Computed values

| Compound | Space group | System | Theory | Remark | Result | experiment |
|---|---|---|---|---|---|---|
| BaZn | Pm-3m, No. 221 | - | PBEsol | - | density of states within about 0.2 eV of the Fermi level 0.732 states/eV per atom; mean Fermi velocity 6.358 10⁵ m/s | - |
| MoAl2 | P4/mmm | - | PBE | - | density of states within about 0.2 eV of the Fermi level 0.503 states/eV per atom; mean Fermi velocity 4.162 10⁵ m/s | - |
| Li2AgIn | F-43m | - | LDA | - | density of states within about 0.2 eV of the Fermi level 0.321 states/eV per atom; mean Fermi velocity 10.34 10⁵ m/s | - |
| LuCd3 | Fm-3m, No. 225 | at 3 GPa | LAK | - | density of states within about 0.2 eV of the Fermi level 0.290 states/eV per atom; mean Fermi velocity 9.461 10⁵ m/s | - |
| Ni2CuAl3 | P4mm, No. 99 | - | LAK | - | density of states within about 0.2 eV of the Fermi level 0.351 states/eV per atom | - |
| tetragonal BaNi2As2 | - | -1.2% uniaxial strain along [110] | PBE | - | density of states within about 0.2 eV of the Fermi level 0.758 states/eV per atom | - |
| HfTa3Al2C2 | P3m1, No. 156 | - | LDA | - | density of states within about 0.2 eV of the Fermi level 0.327 states/eV per atom | - |
| HfNbTi2Si4 | Pmmm, No. 47 | at 6 GPa | r2SCAN | - | density of states within about 0.2 eV of the Fermi level 0.494 states/eV per atom | - |
| Re2SSeTe2 | P3m1, No. 156 | - | r2SCAN+rVV10 | - | density of states within about 0.2 eV of the Fermi level 0.861 states/eV per atom | - |
| PdCuNiSn | F-43m | at 2.5 GPa | PBE | - | density of states within about 0.2 eV of the Fermi level 0.511 states/eV per atom; mean Fermi velocity 6.914 10⁵ m/s | - |
| In2TeS | R-3m, No. 166 | at 1.5 GPa | PBEsol+D3(BJ) | - | density of states within about 0.2 eV of the Fermi level 0.455 states/eV per atom; mean Fermi velocity 7.729 10⁵ m/s | - |
| Fe2Co3Cu3 | P4mm | - | LDA | - | density of states within about 0.2 eV of the Fermi level 0.844 states/eV per atom; spin polarisation near the Fermi level -56.78 %; largest spin moment on one atom 2.716 μB | - |
| LiLaBi2 | P4/nmm, No. 129 | -1.5% uniaxial strain along [110] | PW91 | doubtful | density of states within about 0.2 eV of the Fermi level 0.212 states/eV per atom | - |
| InAlSb2 | Amm2, No. 38 | +1.5% shear strain between [100] and [010] | PBE+D3(BJ) | doubtful: it relaxed to a cell whose proportions differ from the given one's by over 8% | density of states within about 0.2 eV of the Fermi level 0.353 states/eV per atom; energy relative to the unstrained cell 0.441 meV/atom; shear stress 0.403 GPa | - |
| Ta2NbC3 | I4/mmm | - | PW91 | - | density of states within about 0.2 eV of the Fermi level 0.288 states/eV per atom | - |
| iron palladium | R-3m, No. 166 | - | WC | - | density of states within about 0.2 eV of the Fermi level 0.942 states/eV per atom; mean Fermi velocity 3.644 10⁵ m/s; spin polarisation near the Fermi level -69.04 %; largest spin moment on one atom 2.970 μB | FePd (P4/mmm): ordered moment = 2.9 μB (for Fe, neutron diffraction) |